crystal  space group  case  functional  remark  result
hydroxylated (001) face of monoclinic-phase ZrO2 with bridge-bonded OH at an areal density of 7.5 nm⁻²  -  band of the bend of OH bonded to two Zr (the 2nd highest in wavenumber of 3 such; 4 modes per cell) at the reacting site before the step O-H* + HfCl4 → O-HfCl3* + HCl, A_cell = 1.1 nm²  rev-vdW-DF2  not checked against measurements  IIR per cell (E ⊥ surface) 50 km/mol
Pca2₁ Hf0.5Zr0.5O2 with 12.5% Ce on the cation sites  -  (111) film, +2% biaxial strain, Hf14Zr14Ce4O64 SQS cell, homogeneous polarization switching with polar and spacer layers interchanged  r2SCAN+rVV10  not checked against measurements  energy difference between the reversed and initial states at fixed dopant positions 5.7 meV per formula unit; ½ΔP on switching, c-axis component 43.5 μC/cm2; spontaneous polarisation normal to the film surface, Ps,⊥ 24.7 μC/cm2
bare Al(111)  -  surface Al atom (bonded to 6 Al, and to Cl of the adsorbate; 0.4 Å above the adsorbate-free surface's top heavy atom) beside reacted SiHCl3 (split into Cl2HSi (on Al) and Cl (on Al)), coverage 0.91 per nm²  r2SCAN+rVV10  other products may be lower  smallest bond length d(Al–Al) 2.83 Å; largest bond length d(Al–Al) 2.88 Å; substrate–adsorbate bond distance d(Al–Cl) 2.20 Å
interstitial F near the interface of SiO2 on Si(001) (model 2)  -  1.3 Å into the Si from interface 1, bonded to 2 Si at charge +1, bonded to 1 Si at charge -1  TASK  one site in one model; a metastable level in HSE06; includes a wider rearrangement of the stack; its rebonding leaves an atom further out short of a bond; the defect moves or rebonds away from this site; its depth differs with its charge; the same calculation in HSE06 missed its lab check  Fermi energy relative to the Si VBM at which charge states 0 and -1 are equally stable 0.20 eV
monoclinic HfO2  P21/c  Nb on Hf's site next to a vacancy of O, charge 0, spin 1/2, on the O site with 4 Hf at a mean 2.20 Å, about C1 symmetry, nucleus: O with 1 Nb at 2.04 Å and 2 Hf at 2.05 to 2.11 Å, 2.04 Å from the atom with the most spin  r2SCAN on HSE06 geometries  in a test radical the isotropic part was over 25% off the all-electron value  isotropic ¹⁷O HFCC -3.69 MHz; A_dip(¹⁷O) (A∥ = A_iso + 2A_dip) -5.04 MHz
HF* → F* + H* on Al-terminated Al3Ta(110) with 17.2 F/nm² preadsorbed  -  lateral cell area: 1.4 nm²  harmonic transition-state theory on r2SCAN+rVV10//rev-vdW-DF2  the same calculation in rev-vdW-DF2 missed its lab check on clean surfaces' barriers; the surface itself rearranges; the layer rearranges into a lower form than its reference; the layer has a lower arrangement that the search missed; counts from the reactant's rearranged layer; the top may be too high, as its layer is in a higher form than the reactant's; may include a further rebuilding of the surface; the layer is metastable  log10 of the rate constant of the forward reaction in s⁻¹ at 200 °C -0.2; log10 of the rate constant of the forward reaction in s⁻¹ at 300 °C 2.1; log10 of the rate constant of the forward reaction in s⁻¹ at 400 °C 3.8; log10 of the reverse reaction rate per site in s⁻¹ at unit coverages and 300 °C -8.4
amorphous mixed oxide of indium, gallium and zinc in the atomic proportions 1:4:1  -  O atom (bonded to 2 Ga and 2 Zn at 1.86 to 2.14 Å), sample 6, generated by quenching, no defect introduced  LAK on r2SCAN geometries  such values missed their lab check; a learned potential made the glass  ¹⁷O C_Q 3.07 MHz
reaction CH3C(O)2CHC(CH2)O* + O* → CH3C(O)2CHC(CH)O* + OH* on the Ir(100) surface  -  -  harmonic transition-state theory on rev-vdW-DF2  this method missed its lab check on barriers  log10 of the forward rate constant in s⁻¹ at 200 °C, per site at unit coverages 1.4; log10 of the forward rate constant in s⁻¹ at 300 °C, per site at unit coverages 3.4; log10 of the forward rate constant in s⁻¹ at 400 °C, per site at unit coverages 4.8; log10 of the reverse reaction rate per site in s⁻¹ at unit coverages and 300 °C 2.8
a bilayer of α-In2Se3-type Al2Se3 (fourfold side down) on α-In2Se3-type Al2Se3 (fourfold side up) in AcBbA BcCaB stacking  -  sites lettered from the bottom, anions in capitals  optB86b-vdW  not checked against measurements; sensitive to the choice of valence shells  vertical separation between the closest atomic planes of neighboring layers 3.292 Å
NO adsorbed on the Ru(0001) surface precovered with 5.9 × 10^14 Cl atoms/cm²  -  lateral cell area: 1.02 nm²  rev-vdW-DF2  this method missed its lab check on clean surfaces  ΔE_ads (negative for stable adsorption) -2.65 eV; coverage-induced change in adsorption energy from the clean surface (positive if weaker) 0.22 eV
wurtzite GaN  P63mc, no. 186  manganese-boron pair (Mn_Ga–B_Ga), charge +1, C1 symmetry, local vibrational mode: the 4th highest of 10, mostly of atoms other than the defect's B, in a phonon gap  DFT (r2SCAN)  -  fraction of the mode's kinetic energy on a nearby N atom (larger contribution of 2 such atoms) 0.29; fraction of the mode's kinetic energy on one N atom 1.67 Å from the defect B atom 0.22; mode kinetic energy fraction on N at 1.65 Å from the defect B atom (higher value of 2 such neighbors) 0.07; mode kinetic energy fraction on the smaller contributor of 2 nearby N atoms 0.04; KE(N)/KE(mode) for N at 1.65 Å from defect B (lower ratio of 2 such atoms) 0.04; fraction of the mode's kinetic energy localized on the defect's B atom 0.02
Ga2O3 in the amorphous phase  -  Ga atom (bonded to 4 O; 3.29 Å from the defect) at an O vacancy with one H 2.6 Å away (charge -1; as H on metal; the missing O was bonded to 4 Ga; the metals nearest to the vacant site are Ga at 1.5 Å, Ga at 1.8 Å, Ga at 2.3 Å, Ga at 2.3 Å and Ga at 3.3 Å)  HSE06 on r2SCAN geometries  such values missed their lab check; a learned potential made the glass; metals trap two of the electrons; the sign means little, as η is near 1  ⁷¹Ga quadrupole coupling C_Q (eQV_zz/h) -24.3 MHz
Al0.25Ga0.75N(0001)–Al2O3 interface structure  -  Al atom (bonded to 1 O at 1.76 Å, 2 N at 1.85 to 1.87 Å and 1 F at 1.91 Å; bonded to the added F; 0.8 Å into the Al0.25Ga0.75N from the interface at the Ga face (0001) of Al0.25Ga0.75N) at an N vacancy with added F (charge +2; 1.4 Å into the Al0.25Ga0.75N from the interface at the Ga face (0001) of Al0.25Ga0.75N) in a stack  hybrid DFT (HSE06)  one small model of the interface; the glass has partly ordered  ground-state intrinsic atomic orbital (IAO) charge on the aluminum atom 1.23 e
reaction Rh(Me-amd)(CO)2* → Rh(CH3NC(CH3)NCH2)(CO)2* + H* on Rh(111) precovered with 5.1 C2H5 per nm²  -  1.57 nm² cell, Me-amd: N,N'-dimethylacetamidinate  rev-vdW-DF2  this method missed its lab check on clean surfaces' barriers  transition-state destabilization relative to the clean surface, both energies referenced to the gas (positive = less stable) 2.33 eV
amorphous In-Ga oxide (In:Ga = 1:2)  -  Ga atom (with a share of the trapped electrons; neighbours O at 1.78, 1.93 and 1.94 Å; nearest metal Ga at 2.39 Å; 2.5 Å from the defect) at an O vacancy holding one H (charge -1; as H on metal; the missing O was bonded to 3 Ga; nearest metals Ga at 1.9 Å, Ga at 2.2 Å, Ga at 2.5 Å, Ga at 2.5 Å and Ga at 2.9 Å)  DFT (r2SCAN)  a learned potential made the glass; metals trap two of the electrons, and in HSE06 such forms are almost never as stable as charge +1; includes a lasting rearrangement of the glass  gain ΔNs in sphere-integrated s-state occupation, referenced to the same atom in the defect-free system 0.09
transition state in the aqueous cleavage of the Si-H bond of Si(SiH3)3-H (a cluster model of silicon) by water  -  2 further explicit waters, in pure water, direct path with no adduct; at this point: Si-O forms, Si-H breaks and 3 H transfers  B3LYP-D4/C-PCM  -  interatomic distance r(Si-H) for the bond to the departing group 1.716 Å; abs(ν_imag) 554 cm-1; r(Si–O, forming) 1.729 Å; bond angle between the attacking and departing groups 82 degrees